Formula & Space group & Case & Method & Remark & Configurational energy (I$\bar{4}$2d ordering taken as zero) [meV/atom] \\
\hline
AlLiO$_2$ & I$\bar{4}$2d, No. 122 & I$\bar{4}$ ordering & HSE06 & - & 0.000 \\
BiGaHf$_2$Pt$_2$ & Pmn2$_1$, No. 31 & - & LC-ωPBE & doubtful: it includes the strain energy of another functional's geometry & 102.4 \\
AlAsCo$_2$Ta$_2$ & Ama2, No. 40 & - & HSE06 & - & 7.237 \\
GaNiSe$_2$ & Pmn2$_1$, No. 31 & - & SOGGA & doubtful: it includes the strain energy of another functional's geometry & 19.41 \\
HgSnAs2 & Pmn21 & - & r2SCAN & doubtful: it includes the strain energy of another functional's geometry & 39.32 \\
AlCuS$_2$ & P1, No. 1 & - & LDA & doubtful: it includes the strain energy of another functional's geometry & 55.42 \\
As$_2$SnZn & Ama2, No. 40 & - & mBEEF & doubtful: it includes the strain energy of another functional's geometry & 22.34 \\
CdSb$_2$Sn & Pmm2, No. 25 & - & LDA & doubtful: it includes the strain energy of another functional's geometry & 13.19 \\
BeSb$_2$Si & Pmm2, No. 25 & - & r2SCAN & - & 7.386 \\
ordered Mg$_{0.5}$Zn$_{0.5}$Se & Pmm2, No. 25 & - & CAM-B3LYP & doubtful: it includes the strain energy of another functional's geometry & 4.519 \\
CuAlSe2 & Pmm2 & - & LDA & doubtful: it includes the strain energy of another functional's geometry & 9.800 \\
ordered MgS$_{0.5}$Te$_{0.5}$ & Cm, No. 8 & - & SevenNet-l3i5 (machine-learned potential) & - & 29.86 \\
AgGaSe2 & Cm & - & PET-OMat-S (machine-learned potential) & - & 113.8 \\
AgAlTe$_2$ & Amm2, No. 38 & - & HSE06 & doubtful: it includes the strain energy of another functional's geometry & 116.8 \\
AgAlSe$_2$ & Amm2, No. 38 & - & HSE06 & doubtful: it includes the strain energy of another functional's geometry & 158.7 \\
AgTe$_2$Zn & Amm2, No. 38 & - & r2SCAN & doubtful: it includes the strain energy of another functional's geometry & -7.545 \\
Ga2GeTe & Aem2 & - & r2SCAN & - & 20.89 \\
ordered In$_{0.5}$Al$_{0.5}$Bi & Cm, No. 8 & - & r2SCAN & doubtful: it includes the strain energy of another functional's geometry & 13.55 \\
AsCuN$_2$ & Fdd2, No. 43 & I$\bar{4}$ ordering & RPA@r2SCAN & - & -0.188 \\
GaLiS$_2$ & Pmn2$_1$, No. 31 & - & PET-OMat-S (machine-learned potential) & - & 89.86 \\